First-principles data

r2SCAN+D3(BJ)-ATM predicts that sulfur on the oxygen site (SO) in Cs2MoOCl5 in I4mm (1/4 substitution) has a M_tot per cell of 4 μB and a largest local magnetic moment (spin contribution) of 0.785 μB.
TASK gives chromium on the lithium site (CrLi) in LiLa2FeO6 in R-3 (1/4 substitution) (remark: not the ground state) a M_tot per cell of 17 μB and a largest local magnetic moment (spin contribution) of 3.468 μB.
DFT (PBEsol) predicts that a neutral yttrium vacancy defect (VY) in YScGa2N4 in P2/m (32-atom supercell) (remark: doubtful: the moment doesn't fit the electron count, so bands are partly filled on this k-mesh) has a M_tot per cell of 2.562 μB and a largest local magnetic moment (spin contribution) of 0.241 μB.
HSE06 hybrid DFT predicts that Si substituting for In in Ni3In in P63/mmc (1 in 6) (remark: doubtful) has a M_tot per cell of 9.581 μB.
DFT (PBEsol) gives Cl substituting for Te (4-fold site) in Sc4N2Te3 in Pnma (1 in 12) (remark: doubtful) a M_tot per cell of 0.322 μB and a largest local magnetic moment (spin contribution) of 0.030 μB.
r2SCAN meta-GGA gives phosphorus on the oxygen site (PO) (site 2 of 2) in LaScBi2O6 in R3 (1/24 substitution) a M_tot per cell of 1 μB and a largest local magnetic moment (spin contribution) of 0.370 μB.
DFT (PBEsol) gives a neutral magnesium vacancy defect (VMg) (site 1 of 4) in ordered Mg2Sn1.5Ge1.5O8 in P3m1 (26-atom supercell) a M_tot per cell of 2 μB and a largest local magnetic moment (spin contribution) of 0.351 μB.
HSE06 hybrid DFT predicts that a neutral iron vacancy defect (VFe) (next to 4 Fe and 8 Mn) in Mn5Fe3 in Cmmm (32-atom supercell) (remark: doubtful: the result may owe much to the strain of another method's geometry) has a M_tot per cell of 107.3 μB and a largest local magnetic moment (spin contribution) of 3.852 μB.
HSE06 hybrid DFT predicts that nickel on the zinc site (NiZn) in ordered Zr0.5Ti0.5Zn2 in F-43m (1/16 substitution) (remark: doubtful) has a M_tot per cell of 11.53 μB.
r2SCAN+D3(BJ) gives Ga substituting for Zn (site 1 of 2) in Sn3ZnO4 in Amm2 (1 in 4) a M_tot per cell of 1 μB and a largest local magnetic moment (spin contribution) of 0.162 μB.
AK13 predicts that carbon on the nitrogen site (CN) (next to 2 Ga and 2 In) in ordered In0.2Ga0.8N in Imm2 (1/15 substitution) has a M_tot per cell of 0.998 μB and a largest local magnetic moment (spin contribution) of 0.358 μB.
DFT (PBEsol) gives Ti substituting for Mn (next to 4 Mn and 4 Sn) in Mn2CoSn in F-43m (1 in 16) (remark: doubtful: a reported test of magnetic order or of stability may not show what is said of it) a M_tot per cell of 19.76 μB.
DFT-LDA predicts that rhenium on the tantalum site (ReTa) in Ba3SrTa2O9 in P-3m1 (1/4 substitution) has a M_tot per cell of 2 μB and a largest local magnetic moment (spin contribution) of 1.185 μB.
r2SCAN meta-GGA predicts that Mn substituting for Ti in ilmenite NiTiO3 in R-3 (25% Mn) (remark: not the ground state) has a M_tot per cell of 11 μB and a largest local magnetic moment (spin contribution) of 2.731 μB.
r2SCAN meta-GGA predicts that a neutral magnesium vacancy defect (VMg) in MgGa2SnO6 in R3 (40-atom supercell) has a M_tot per cell of 2 μB and a largest local magnetic moment (spin contribution) of 0.331 μB.
DFT (PBEsol) gives neutral fluorine in an interstitial position (F_i) in cubic BaZrO3 (40-atom supercell) a M_tot per cell of 1 μB and a largest local magnetic moment (spin contribution) of 0.240 μB.
MVS gives Ga substituting for Mg in antifluorite Mg2Ge in Fm-3m (1 in 32) (remark: doubtful) a M_tot per cell of 0.001 μB and a largest local magnetic moment (spin contribution) of 0.000 μB.
r2SCAN+D3(BJ)-ATM gives copper on the cadmium site (CuCd) (site 5 of 7) in Cd7Se6Te in R3m (1/21 substitution) (remark: doubtful) a M_tot per cell of 0.498 μB and a largest local magnetic moment (spin contribution) of 0.121 μB.
BLYP predicts that germanium on the indium site (GeIn) in Ba2In2O5 in P4/mmm (25% Ge substitution) (remark: doubtful) has a M_tot per cell of 0.125 μB and a largest local magnetic moment (spin contribution) of 0.029 μB.
r2SCAN meta-GGA predicts that antimony on the iron site (SbFe) in BaLa2FeS5 in I4/mcm (1/4 substitution) has a M_tot per cell of 11 μB and a largest local magnetic moment (spin contribution) of 3.256 μB.
DFT-LDA predicts that gold on the magnesium site (AuMg) (site 2 of 2) in clinopyroxene MgGeO3 (25% Au substitution) has a M_tot per cell of 1 μB and a largest local magnetic moment (spin contribution) of 0.497 μB.
AM05 predicts that a neutral sodium vacancy defect (VNa) in ordered K0.5Na0.5AlSi in P4mm (48-atom supercell) (remark: doubtful) has a M_tot per cell of 0.478 μB and a largest local magnetic moment (spin contribution) of 0.022 μB.
r2SCAN meta-GGA gives Fe substituting for Mn in Mn2Cr3GaS8 in R-3m (1 in 4) a M_tot per cell of 1 μB and a largest local magnetic moment (spin contribution) of 4.260 μB.
r2SCAN meta-GGA predicts that a neutral zinc vacancy defect (VZn) (next to 4 Te) in ordered Cd0.5Zn0.5S0.625Te0.375 in P3m1 (48-atom supercell) (remark: doubtful: the moment doesn't fit the electron count, so bands are partly filled on this k-mesh) has a M_tot per cell of 0.534 μB and a largest local magnetic moment (spin contribution) of 0.056 μB.